Computed values

[r²SCAN] Sn6Te2Se3 (space group C2) (remark: doubtful: the cell and its end members may not have kept one structure): formation energy referenced to the C2/m phases of Sn6Se5 and Sn6Te5 = 0.407 meV atom⁻¹